DFT results

r²SCANh run on tetragonal Zn2GeTe4 (space group I-4) finished: average volume per atom = 30 Å3/atom
BEEF-vdW run on triclinic Ti3Al5O13 (space group P-1) (remark: the magnetic order is undecided) finished: highest magnetic moment on any atom = 0.26 μB, saturation magnetisation μ_0M_s = 0.00 T, absolute spin polarisation at the Fermi level = 97 %, lowest energy among non-FM spin configurations, referenced to FM = 0.0 meV per magnetic atom